DFT results

Within DFT-PBEsol, cubic GeHfNi (F-43m, No. 216) is found to have an effective mass of electrons of 0.62 m₀.

Within DFT-PBE, MgZnGe2O6 (R3) is found to have an effective mass of electrons of 0.28 m₀.

monoclinic CdMg3O6Zn2 (Pm, No. 6) was studied in DFT-PBE, where its effective mass of electrons equals 0.23 m₀.

Within rev-vdW-DF2, tetragonal N8Si5Zr (I-4, No. 82) is found to have an effective mass of electrons of 1.01 m₀.

Within r2SCAN+D4, Al3GaP4 (P-43m) is found to have an effective mass of electrons of 0.41 m₀.

orthorhombic K2NbO6Sb (Pmm2, No. 25) (biaxial ε_∥ = -2%, (100) plane) was studied in RPBE, where its effective mass of electrons equals 0.25 m₀.

Within DFT-PBE, rhombohedral Li7NbO6 (R3, No. 146) is found to have an effective mass of electrons of 2.48 m₀.

Within GFN1-xTB (tight binding), monoclinic MoSSe (C2/m, No. 12) (remark: doubtful: it relaxed to a cell whose proportions differ from the given one's by over 8%) is found to have an effective mass of electrons of 0.88 m₀.